First-principles data

compound  system  method  remark  enthalpy change from the free reactants at 298 K [kJ mol⁻¹]
post-reaction complex of the abstraction WOF<sub>4</sub> + SiCl<sub>3</sub> → WOF<sub>3</sub> + SiCl<sub>3</sub>F in the gas phase  spin doublet  PW6B95-D3(BJ)//ωB97X-D3(BJ)  not checked against measurements; strong spin-orbit coupling is left out  -133.5
the product complex of the gas-phase silylation MoI4 + Si2H6 → Mo(SiH3)I3 + SiH3I  triplet  r2SCAN-D4//ωB97X-D3(BJ)  not checked against measurements  25.3
the product complex of the gas-phase abstraction Cu(acac)2 + NH2 → Cu(CH3C(O)CHC(CH2)O)(acac) + NH3  triplet; acac: acetylacetonate  PW6B95-D3(BJ)//ωB97X-D3(BJ)  not checked against measurements  -84.5
entrance-channel complex of the protolysis YCl<sub>3</sub>(g) + HN(CH<sub>3</sub>)<sub>2</sub>(g) → Y(N(CH<sub>3</sub>)<sub>2</sub>)Cl<sub>2</sub>(g) + HCl(g)  in the singlet electronic state  PW6B95-D3(BJ)//ωB97X-D3(BJ)  not checked against measurements  -158.0
an intermediate of the gas-phase protolysis TiCpCl3 + N2H4 → Ti(NH2NH)CpCl2 + HCl  singlet, whose only reacting bonds are the old H-N and the new Ti-N  PBE0-D3(BJ)//ωB97X-D3(BJ)  not checked against measurements  -28.5
the reactant complex of the gas-phase ligand exchange NbBr5 + SiH(CH3)3 → NbHBr4 + SiBr(CH3)3  singlet  PBE0-D3(BJ)//ωB97X-D3(BJ)  not checked against measurements  -51.3
reactant complex of the gas-phase oxidative addition Cu(acac) + SiH2Cl2 → Cu(SiH2Cl)(acac)Cl  singlet; acac: acetylacetonate  r2SCAN-D4//ωB97X-D3(BJ)  not checked against measurements  -75.5
reactant complex of the gas-phase oxidative addition Ir(C2H4)(acac) + HI → IrH(C2H4)(acac)I  singlet; acac: acetylacetonate  r2SCAN-D4//ωB97X-D3(BJ)  not checked against measurements  -117.2
the reactant complex of the gas-phase oxidative addition Ru(cymene) + HBr → RuH(cymene)Br  triplet; cymene: p-cymene  ωB97M-V//ωB97X-D3(BJ) (ωB97X-V for some structures)  not checked against measurements  -56.0
product adduct in the gas-phase ligand-exchange reaction of MoO<sub>2</sub>Br<sub>2</sub> with Ga(CH<sub>3</sub>)<sub>3</sub> to give MoO<sub>2</sub>(CH<sub>3</sub>)Br and Ga(CH<sub>3</sub>)<sub>2</sub>Br  in the singlet electronic state  ωB97M-V//ωB97X-D3(BJ)  not checked against measurements  -99.6
pre-reaction complex for the gas-phase abstraction reaction Ta(CH<sub>3</sub>O)<sub>5</sub> + OH → Ta(CH<sub>3</sub>O)<sub>4</sub>(HCHO) + H<sub>2</sub>O  spin doublet  r2SCAN-D4//ωB97X-D3(BJ)  not checked against measurements  -127.3
the product complex of the gas-phase protolysis NbCp(CO)4 + N2H4 → Nb(NH2NH)(CO)4 + CpH  singlet  ωB97M-V//ωB97X-D3(BJ)  not checked against measurements  129.2